{"compound": "the Σ37 (610)[001] symmetric tilt grain boundary in CsCl-type RhAl", "method": "r²SCAN", "largest interstitial void radius, measured to the nearest nucleus [Å]": 2.29}
{"compound": "the Σ39 (752)[-111] symmetric tilt grain boundary in fcc Al", "method": "r²SCAN", "largest interstitial void radius, measured to the nearest nucleus [Å]": 2.25}